Calculations on the (101) surface of MgV2Rh3 (P4/mmm) (10.9 Å film) with r2SCAN+rVV10 yield a density of states within about 0.2 eV of the Fermi level of 0.795 states/eV per atom.
With DFT (r2SCAN), we obtain for palladium-site lithium (Li_Pd) (site 1 of 5) in Pd7Ag5 (Pmm2) (1/21 substitution) a lattice constant a of 2.806 Å, a lattice constant b of 8.402 Å, a lattice constant c of 8.017 Å, a mean distance from the doped site to its 12 nearest neighbours of 2.810 Å and a change in volume per atom of -0.201 %.